Computed values

Within r2SCAN's harmonic phonons, and in part a learned potential's expansion of a structure that it relaxed and DFT didn't, orthorhombic magnesium tetraboride (MgB4) (Pnma) is found to have a zero-point renormalization of the band gap (r2SCAN phonons) of -103 meV, a zero-point plus thermal band-gap renormalisation at 300 K (r²SCAN phonons) of -135 meV and a slope of Eg(T) near 300 K with phonons from r2SCAN of -0.187 meV/K.
Within learned potential, on a structure that it relaxed and DFT didn't, a (110)-oriented tetragonal RuTa4Te4 surface (P4/mcc) (slab: large) is found to have a ΔE_H* (MLFF energy and relaxation, not DFT-relaxed) of 0.54 eV, a ML-potential ΔE_ads(CO) on the ML-relaxed, not DFT-relaxed, structure of -0.17 eV and a MLIP-predicted ΔE_H* − ΔE_CO* on a structure relaxed with the MLIP only of 0.71 eV.
triclinic CaMo3Se4 (P-1) was studied in DFT-r2SCAN, where its E_form equals -0.97 eV atom⁻¹.
Within DFT-r2SCAN, a neutral O-site vacancy in trigonal GeSi2O6 (P32) (O-rich) is found to have an E_f of 3.22 eV.
Within DFT-r2SCAN, trigonal CrFe2 (P-3m1) is found to have an E_form of 0.19 eV atom⁻¹.
Within DFT-r2SCAN, monoclinic KAlGeO4 (P21) is found to have a volume of 15.1 Å^3/atom.
orthorhombic PrYPt (Pnma) was studied in DFT-PBEsol, where its shear modulus equals 21 GPa and its Young's modulus (Y) equals 58 GPa.
Within DFT-r2SCAN, orthorhombic Dy6Co2Ga (Immm) is found to have a volume of 24.1 Å^3/atom.
Within DFT-r2SCAN, orthorhombic Zn2MnTe3 (Cmc21) is found to have a volume of 29.6 Å^3/atom.
Within DFT-r2SCAN, a (013)-oriented orthorhombic Ti3W3Be4Si2 surface (Amm2) is found to have a surface energy γ of 3.02 J m⁻².
Within r2SCAN+U+rVV10, monoclinic CuZr2O5 (P21/c) is found to have a highest magnetic moment on any atom of 0.62 μ_B and a magnetic energy difference ΔE = E_other − EFM (lowest-energy other order) of -90 meV per magnetic atom.
Within DFT-PBEsol, hexagonal La3Sb2Te3 (P63/mcm) is found to have a mass per unit volume of 7.04 g cm⁻³, an E_compound − E_competing phases of 123 meV atom⁻¹ and a DOS at EF of 0.64 per eV per atom.
rhombohedral K5CuSb2 (R-3m) was studied in DFT-HSE06, where its calculated energy gap equals 1.50 eV.
Within r2SCAN+rVV10, tetragonal HgInP2 (I-42m) is found to have a volume of 26.0 Å^3/atom.
Within the study of a defect in HSE06 (with r2SCAN's lattice and size correction), an O-site vacancy in trigonal TlBa6Lu2Ta3O18 (P-3) is found to have a HSE06-calculated depth of the deepest anion vacancy defect level, measured from the nearer of the VBM and CBM of 2.30 eV and a HSE06 donor ionization energy of 2.69 eV.
Within DFT-r2SCAN, trigonal BeB2C2 (P-3m1) is found to have a net spin moment of 0.00 μ_B/atom.
triclinic GdAg24InAl6F48 (P-1) was studied in r2SCANh, where its mass per unit volume equals 6.04 g cm⁻³ and its E_compound − E_competing phases equals 15 meV atom⁻¹.
Na3Y4AgSe4S4 (Cm) was studied in DFT-r2SCAN, where its volume equals 23.9 Å^3/atom.
hexagonal ordered AlSb0.5As0.5 (P63mc) was studied in r2SCAN+rVV10, where its volume equals 25.9 Å^3/atom.
Within DFT-HSE06, monoclinic Li2BiTaO6 (P2/c) is found to have a calculated energy gap of 3.18 eV.
Within DFT-r2SCAN, Mn3Fe2 (R-3m) is found to have a shear modulus of 54 GPa and a Young's modulus (Y) of 138 GPa.
a (104)-oriented tetragonal Pb2CdS2F2 surface (P42/nmc) was studied in DFT-r2SCAN, where its surface energy γ equals 0.38 J m⁻².
Within DFT-r2SCAN, alpha-silver metavanadate is found to have a shear modulus of 10 GPa and a Young's modulus (Y) of 27 GPa.
a (10-11)-oriented rhombohedral Ga13SbAs7P7 surface (R3) was studied in DFT-r2SCAN (remark: may be polar), where its surface energy γ equals 0.67 J m⁻².
rhombohedral ThMo6Te8 (R-3) was studied in DFT-r2SCAN, where its bulk modulus K equals 70 GPa.
Within DFT-r2SCAN, KNiCu5AlAs2 (R3m) is found to have a Wulff-averaged surface energy of 0.79 J m⁻², a relative area of the most exposed facet family in the Wulff construction of 42 %, a flatness of the Wulff polyhedron of 1.71, an elongation of the Wulff polyhedron of 1, a Wulff shape sphericity Ψ of 0.87 and a formation energy E_f of 5 nm NPs of -0.171 eV atom⁻¹.
orthorhombic NaB9As2P8 (C222) was studied in DFT-r2SCAN, where its volume equals 12.9 Å^3/atom.
Within DFT-HSE06, orthorhombic Ca3SnSe4 (Cmmm) is found to have a volume of 26.7 Å^3/atom.
tetragonal MgScAlSe4 (P4122) was studied in DFT-HSE06, where its calculated Eg^dir equals 1.48 eV and its calculated band-gap energy (incl. SOC) equals 1.33 eV.
Within DFT-r2SCAN, trigonal Rb2Nb7O18 (P-3m1) is found to have an E_form of -2.85 eV atom⁻¹.
a (112)-oriented orthorhombic Ho2Ni2Cu surface (Immm) (no spin) was studied in DFT-r2SCAN, where its surface energy γ equals 1.40 J m⁻².
Within DFT-r2SCAN, the (012) surface of Ti6TaSnO (Pmn21) is found to have a surface energy γ of 2.00 J m⁻².